Crystal	Space group	Functional	Intensity reflection coefficient at 450 nm [%]	Intensity reflection coefficient at 550 nm [%]	Intensity reflection coefficient at 633 nm [%]	Intensity reflection coefficient at 650 nm [%]
cubic Pt7Bi	No. 225	DFT (r2SCAN)	58	58	60	60
Sc6P3Se2S	C2/m	DFT (r2SCAN)	31	27	24	23
tetragonal CaPt4Si2	No. 136	DFT (r2SCAN)	51	57	56	56
monoclinic Ta4Nb3Au2	No. 12	DFT (r2SCAN)	55	59	62	62
rhombohedral Sn2TeSe	No. 160	r2SCAN+rVV10	51	53	50	48
orthorhombic Ta5Ru6Ga	No. 71	DFT (r2SCAN)	53	54	54	54
orthorhombic Ba2SrPd	No. 71	r2SCAN+rVV10	47	51	53	54
orthorhombic CaInBi	No. 62	r2SCAN+rVV10	54	53	54	54